Simulation summary

[r2SCAN meta-GGA] interstitial B at the Σ9 (221)[1-10] symmetric tilt grain boundary in CsCl-type RuAl, most stable interstitial site, one solute atom per 0.80 nm² (remark: not checked against measurements): segregation energy referenced to an interstitial site in bulk RuAl (negative values favor segregation) = -1.78 eV